DFT results

HSE06-D3(BJ)//r2SCAN+rVV10 predicts that the reaction O-H* + Hf(MeCp)2Me(OMe) → O-Hf(MeCp)Me(OMe)* + MeCpH (first ligand exchange) on monoclinic HfO2(-111) with hydroxyl coverages of 2.3 OH/nm² (terminal) and 2.3 OH/nm² (bridging) (in-plane supercell area 1.31 nm²) (remark: r2SCAN+rVV10 missed its lab check on barriers; a higher saddle may lie on the way; crowded by its periodic images) has an activation energy with respect to the adsorbed reactant of 1.31 eV, a ΔE‡ measured from the infinitely separated reactants of -0.55 eV, a ΔE‡_rev (adsorbed products) of 1.98 eV and an energetic span of the reaction path, desorption included (largest rise from any state to a later one) of 1.31 eV. r2SCAN+rVV10 gives the reaction Ga(CH3)3(g) → Ga(CH3)2* + CH3* (dissociative adsorption; Ga(CH3)2 goes to the P atom and CH3 to the In atom) at the two atoms of one dimer (bare In and bare P) on bare InP(001)(2×4) mixed-dimer surface (in-plane supercell area 2.77 nm²) (remark: this method missed its lab check on barriers; no saddle was found; the barrier from the intact adsorbed state is unknown) an activation barrier relative to the start of the reaction pathway of 0.00 eV. r2SCAN+rVV10 predicts that the reaction O-H* + PCl3 → O-PCl2* + HCl on SiOCH, modeled as methylated amorphous SiO2 with 2.8 Si-CH3 and 1.4 OH per nm² (in-plane cell area 1.45 nm²) (remark: this method missed its lab check on barriers; one patch of a glass that a learned potential made; the slab may have a lower form) has an energy barrier with respect to the adsorbed state of 1.41 eV and a transition-state level, with the zero of energy at the separated reactants of 0.90 eV. HSE06-D3(BJ)//r2SCAN+rVV10 predicts that the reaction O-H* + O-Si(OEt)3* → (O)2Si(OEt)2* + EtOH (later ligand exchange; following O-H* + Si(OEt)4 → O-Si(OEt)3* + EtOH; the grafted Si is bonded to one O of the surface) on hydroxylated α-Al2O3(0001), with 15.3 bridging OH per nm² (1.37 nm² cell) (remark: r2SCAN+rVV10 missed its lab check on barriers) has a reaction barrier of 1.24 eV and a ΔE‡_rev (adsorbed products) of 0.95 eV.